an O vacancy near the interface of amorphous ZrO2 on amorphous Al2O3, 3.0 Å into the amorphous Al2O3 from interface 1, at a site bonded to 3 Al by r²SCAN (remark: one site in one model; shallow levels aren't counted; a lower structure may be missing) -> stable charge with the Fermi level at the VBM of amorphous ZrO2 2 e, stable charge with the Fermi level at the CBM of amorphous ZrO2 0.00 e